First-principles data

- [Zr(C4H3O6)(OH)2(H2O)2]⁻(aq), distorted pentagonal bipyramidal, singlet, ligand bound by 1 alcohol O, 1 alcohol OH and 1 carboxyl O, protonated at coordinated alcohol O; ligand, in any protonation state: L-tartrate: B3LYP-D4/C-PCM with no outer waters largest Zr–Ow bond distance 2.301 Å